Simulation summary

| crystal | space group | theory | result |
|---|---|---|---|
| Zr$_{6}$PtBi$_{2}$ | P$\bar{6}$2m | r2SCAN | number of 6p electrons per bismuth atom in filled states 3.6; occupied Bi 6p band center relative to the Fermi level -3.56 eV |
| Cr$_{3}$TeBr$_{7}$ | P3m1 | r2SCAN+U+rVV10 | number of 3d electrons per chromium atom in filled states 4.6; band center ε_3d − E$_{VBM}$ of occupied Cr states -2.15 eV; number of 5s electrons per tellurium atom in filled states 1.8; band center ε_5s − E$_{VBM}$ of occupied Te states -10.02 eV; number of 5p electrons per tellurium atom in filled states 4.2; band center ε_5p − E$_{VBM}$ of occupied Te states -1.37 eV |
| Li$_{6}$Ir$_{2}$Ge | R$\bar{3}$m | r2SCAN | number of 5d electrons per iridium atom in filled states 8.4; occupied Ir 5d band center relative to the Fermi level -2.17 eV; number of 4s electrons per germanium atom in filled states 1.5; occupied Ge 4s band center relative to the Fermi level -8.69 eV; number of 4p electrons per germanium atom in filled states 3.5; occupied Ge 4p band center relative to the Fermi level -2.77 eV |
| SrAu$_{6}$Al$_{3}$ | P1 | r2SCAN | number of 5d electrons per gold atom in filled states 9.7; occupied Au 5d band center relative to the Fermi level -4.99 eV; number of 3p electrons per aluminum atom in filled states 2.4; occupied Al 3p band center relative to the Fermi level -3.70 eV |
| NaBiMnCl$_{6}$ | P$\bar{3}$1c | r2SCAN+U+rVV10 | number of 6s electrons per bismuth atom in filled states 2.0; band center ε_6s − E$_{VBM}$ of occupied Bi states -8.95 eV; number of 6p electrons per bismuth atom in filled states 1.8; number of 3d electrons per manganese atom in filled states 5.2; band center ε_3d − E$_{VBM}$ of occupied Mn states -2.46 eV; number of 3p electrons per chlorine atom in filled states 5.6 |
| UTa$_{3}$O$_{10}$ | Fddd | r2SCAN+U | number of 2p electrons per oxygen atom in filled states 4.8; band center ε_2p − E$_{VBM}$ of occupied O states -3.61 eV |
| ordered Zr$_{0.6}$Ti$_{0.4}$ | C2/c | r2SCAN | number of 4d electrons per zirconium atom in filled states 3.2; occupied Zr 4d band center relative to the Fermi level -1.55 eV; number of 3d electrons per titanium atom in filled states 2.8; occupied Ti 3d band center relative to the Fermi level -1.23 eV |
| HfRhIrZn | F-43m | r2SCAN | number of 5d electrons per hafnium atom in filled states 3.1; occupied Hf 5d band center relative to the Fermi level -3.59 eV; number of 4d electrons per rhodium atom in filled states 8.4; occupied Rh 4d band center relative to the Fermi level -3.12 eV; number of 5d electrons per iridium atom in filled states 8.2; occupied Ir 5d band center relative to the Fermi level -3.26 eV |
| Ba4PtIn | P21/m | r2SCAN | number of 5p electrons per indium atom in filled states 3.3; occupied In 5p band center relative to the Fermi level -0.78 eV |
| K$_{2}$TeCl$_{4}$ | I4/mmm | r2SCAN+rVV10 | number of 3p electrons per potassium atom in filled states 6.0; band center ε_3p − E$_{VBM}$ of occupied K states -13.17 eV; number of 5s electrons per tellurium atom in filled states 2.0; band center ε_5s − E$_{VBM}$ of occupied Te states -10.19 eV; number of 5p electrons per tellurium atom in filled states 3.5; number of 3p electrons per chlorine atom in filled states 5.5 |
| SrAgInF$_{6}$ | P4$_{2}$nm | r2SCAN | number of 2p electrons per fluorine atom in filled states 5.7; band center ε_2p − E$_{VBM}$ of occupied F states -3.68 eV |
| ZrTi$_{4}$N$_{2}$ | R$\bar{3}$m | r2SCAN | number of 4d electrons per zirconium atom in filled states 3.2; occupied Zr 4d band center relative to the Fermi level -1.28 eV; number of 3d electrons per titanium atom in filled states 2.7; occupied Ti 3d band center relative to the Fermi level -2.12 eV; number of 2p electrons per nitrogen atom in filled states 4.1; occupied N 2p band center relative to the Fermi level -5.46 eV |